First-principles data

| formula | case | functional | total spin-up minus spin-down population of the Hf atoms [electrons] | total spin-up minus spin-down population of the O atoms [electrons] |
|---|---|---|---|---|
| monoclinic HfO<sub>2</sub> | O monovacancy, charge -1, spin 1/2, on the O site with 4 Hf at a mean 2.20 Å, about C1 symmetry | PBEsol on HSE06 geometries | 0.69 | 0.31 |